First-principles data

Formula & Space group & System & Theory & Remark & Isotropic principal value of the elastic dipole (positive if it expands the crystal) [eV] \\
\hline
fluorite-type CoSi2 & Fm-3m & vacancy of Co & RPBE & not checked against measurements & -5.2 \\